Simulation summary

With HSEsol, we obtain for N2OTi2 (Cmc2_1) (lattice fixed to that of Ge2N2O) a calculated E_gap of 3.12 eV.

Calculations on B3 beryllium sulfide with GW (G0W0 from PBE) yield a calculated E_gap of 4.50 eV. As measured, it has a band gap of 5.5 eV.

With PBE+D3(BJ), we obtain for I2KLiO8 (R-3m) (at 5 GPa) a calculated E_gap of 1.92 eV.

With r²SCAN, we obtain for CaFe2O4-type CaCo2O4 (uniaxial strain ε = +1% along [100]) a calculated E_gap of 1.23 eV.